{"formula": "Pb2Zn2SeTe3", "sg": "P3m1", "xc": "r2SCAN", "lattice parameter a [angstrom]": 4.356, "length of lattice vector c [angstrom]": 17.13, "D_calc [g/cc]": 5.941, "mean nearest-neighbor separation [angstrom]": 2.710}
{"formula": "Fe2AgGa3", "sg": "P4/mmm", "case": "spins alternating (110) planes", "xc": "EV93", "calculated bandgap energy [eV]": 0.0}
{"formula": "CoNi2Zn", "sg": "P4mm", "xc": "MVS", "near-Fermi-level density of states (DOS, window half-width ≈ 0.2 eV) [states/eV per atom]": 0.863, "⟨vF⟩ [10⁵ m/s]": 2.773, "DOS spin polarization near EF [%]": -67.60, "highest spin moment of any atom [Bohr magnetons]": 1.764}
{"formula": "Cd2Sn2TeSSe2", "sg": "Cm", "xc": "SevenNet-l3i5 (machine-learned potential)", "remark": "doubtful: it includes the strain energy of another functional's geometry", "enthalpy of formation [eV atom⁻¹]": -0.4}
{"formula": "ZrNbSe4", "sg": "P2/m", "xc": "optPBE-vdW", "near-Fermi-level density of states (DOS, window half-width ≈ 0.2 eV) [states/eV per atom]": 0.456}
{"formula": "CsIF6", "sg": "R-3", "xc": "HSE06", "enthalpy of formation [eV atom⁻¹]": -2.0}
{"formula": "FeNi3Pt4", "sg": "I4/mmm", "xc": "EAM (force field)", "min. optical phonon freq. at Γ (imag. as negative) [cm⁻¹]": 32.66}
{"formula": "CoPt12Ni3", "sg": "P4/mmm", "xc": "r2SCAN", "near-Fermi-level density of states (DOS, window half-width ≈ 0.4 eV) [states/eV per atom]": 1.089, "DOS spin polarization near EF [%]": -36.63, "highest spin moment of any atom [Bohr magnetons]": 2.236}
{"formula": "C20H8Cl4N2", "sg": "P2_1/c", "case": "at 3 GPa", "xc": "r²SCAN+D3(BJ)", "longest Cl bond length in the first coordination shell [angstrom]": 1.714, "volumetric change [%]": -13.26}
{"formula": "Au3Ge", "sg": "I4/mmm", "xc": "PBEsol", "remark": "without LO-TO splitting", "maximum zone-center phonon frequency (no LO-TO splitting) [cm⁻¹]": 135}
{"formula": "Zr6CrSb2", "sg": "P-62m", "xc": "OFR2", "calculated bandgap energy [eV]": 0.0}
{"formula": "K2PbCl4", "sg": "C2/m", "case": "-1.6% biaxial strain in the (001) plane", "xc": "HSE06", "lattice parameter a [angstrom]": 14.27, "lattice parameter b [angstrom]": 4.120, "length of lattice vector c [angstrom]": 8.823, "D_calc [g/cc]": 3.193, "mean nearest-neighbor separation [angstrom]": 2.970, "shortest bond length from Cl to its first coordination sphere [angstrom]": 2.845}
{"formula": "CrNi3", "sg": "I4/mmm", "xc": "HSE06", "remark": "doubtful", "enthalpy of formation [eV atom⁻¹]": 0.0}
{"formula": "Li4Si2S5O", "sg": "Cm", "xc": "SevenNet-0 (machine-learned potential)", "remark": "without LO-TO splitting", "maximum zone-center phonon frequency (no LO-TO splitting) [cm⁻¹]": 576}
{"formula": "Ga4P2AsSb", "sg": "P3m1", "case": "-1.5% biaxial strain in the (0001) plane", "xc": "GFN1-xTB (tight binding)", "volume per atom [Å³/atom]": 24}
{"formula": "tetragonal AgGaS2", "case": "+2% uniaxial strain along [100]", "xc": "WC", "elastic strain energy [meV/atom]": 1.092, "uniaxial stress (tension positive) [GPa]": 0.802}